Computed values

With rev-vdW-DF2, we obtain for Ti(N(CH3)2)4 adsorbed on Si/Ti-terminated C54-TiSi2(131) (axes a < b < c) (remark: some starts fell apart, so it may be short-lived) a r_max(Ti–N), adsorbate-internal bonds of 2.18 Å, a r_max(C–N), adsorbate-internal bonds of 1.49 Å and an intra-adsorbate C–H bond length of 1.14 Å.
Calculations on Ti(CH3NCH2)(N(CH3)2)Cl2 at the N/Ti-terminated TiN(100) surface with rev-vdW-DF2 yield a r_max(Ti–N), adsorbate-internal bonds of 2.15 Å, a r_max(C–N), adsorbate-internal bonds of 1.47 Å and a r_max(Ti–Cl), adsorbate-internal bonds of 2.51 Å.